Simulation summary

crystal; space group; theory; remark; energy relative to the I4/m structure [meV/atom]
O1-NiO2; P-3m1; vdW-DF2; -; -47.61
SnS2; P63/mmc; LDA; doubtful: it includes the strain energy of another functional's geometry; 170.5